Simulation summary

* C8H10O8P2U in P21/c, monoclinic: r2SCAN+rVV10 hole mass (normal to the ab plane) 2.5 m_e, hole mass (along b) 6.4 m_e, hole mass (along a) 16 m_e
* Bi2MnSe4 in C2/m: r2SCAN+rVV10 hole mass (along b) 0.64 m_e, hole mass (at 20° from [10−1]) 0.66 m_e, hole mass (at 21° from [101]) 0.84 m_e
* Cu5Bi2B4O14 in P-1, triclinic: r2SCAN hole mass (at 5° from [01−1]) 2.6 m_e, hole mass (at 35° from the normal to the bc plane) 12 m_e, hole mass (at 23° from [111]) 21 m_e
* Sc2O2Se in Fddd, orthorhombic: r2SCAN hole mass (along b) 0.46 m_e, hole mass (along a) 1.5 m_e, hole mass (along c) 1.7 m_e
* RbTaTeO6 in P-31c: r2SCAN hole mass (in the ab plane) 6.8 m_e, hole mass (along c) 9.3 m_e
* EuAt2 in P-3m1, trigonal: r2SCAN+rVV10 hole mass (in the ab plane) 11 m_e
* Cs2UB2O6 in R-3m, rhombohedral: r2SCAN+U hole mass (in the ab plane) 6.1 m_e
* U2PbSrO8 in R-3m, rhombohedral: r2SCAN hole mass (in the ab plane) 1.2 m_e
* AuAgF5 in P-1, triclinic: r2SCAN hole mass (along a) 0.54 m_e, hole mass (at 13° from the normal to the ab plane) 3.8 m_e, hole mass (at 20° from the normal to the ac plane) 5.3 m_e
* NpRa4N5 in I4, tetragonal: r2SCAN hole mass (in the ab plane) 0.84 m_e, hole mass (along c) 2.0 m_e
* PuBeLaN3 in P-1, triclinic: r2SCAN hole mass (at 15° from [11−1]) 4.4 m_e, hole mass (at 23° from the normal to the ac plane) 22 m_e, hole mass (at 2° from [101]) 30 m_e
* PbIBr2 in C2/m: r2SCAN+rVV10 hole mass (along b) 0.72 m_e, hole mass (at 6° from a) 28 m_e
* La2H4Se in R-3m, rhombohedral: r2SCAN hole mass (in the ab plane) 0.38 m_e, hole mass (along c) 10 m_e
* OsBr2F2 in Cmmm, orthorhombic: r2SCAN+rVV10 hole mass (along c) 0.88 m_e, hole mass (along a) 1.6 m_e, hole mass (along b) 1.9 m_e
* CoCs2I4 in Pnma, orthorhombic: r2SCAN+U+rVV10 hole mass (along b) 7.7 m_e, hole mass (along c) 10 m_e, hole mass (along a) 31 m_e
* K3BF6 in Cmc21, orthorhombic: r2SCAN hole mass (along c) 36 m_e
* Al2ScNa3Se6 in C2/m, monoclinic: r2SCAN hole mass (along b) 0.70 m_e, hole mass (along a) 0.72 m_e, hole mass (normal to the ab plane) 8.0 m_e
* NbCr3Li2O8 in P63mc, hexagonal: r2SCAN+U hole mass (in the ab plane) 9.3 m_e
* TiGeO3 in I4/m: r2SCAN+U+rVV10 hole mass (in the ab plane) 1.1 m_e, hole mass (along c) 1.9 m_e
* C22H24La2O16 in P-1, triclinic: r2SCAN+rVV10 hole mass (along a) 3.2 m_e
* PdSiSeS2 in C2/m, monoclinic: r2SCAN+rVV10 hole mass (at 10° from a) 1.4 m_e, hole mass (along b) 2.6 m_e, hole mass (at 10° from the normal to the ab plane) 3.1 m_e
* Cs3KCo2Br8 in P-3m1: r2SCAN+U+rVV10 hole mass (in the ab plane) 24 m_e
* In2BiSbO8 in Cmmm, orthorhombic: r2SCAN hole mass (along a) 1.4 m_e, hole mass (along c) 2.3 m_e, hole mass (along b) 2.3 m_e
* IrPdCaO6 in P-31c, trigonal: r2SCAN hole mass (in the ab plane) 3.1 m_e, hole mass (along c) 48 m_e